First-principles data

Compound	Symmetry	Case	Functional	Calculated widest gap near the Fermi level [eV]	Calculated gap between filled and empty levels [eV]
ordered Cd0.875Hg0.125S0.875Se0.125	R3m, #160	neutral Se-on-S antisite defect (site 3 of 7), 48-atom supercell	r²SCAN+D4	0.629	0.629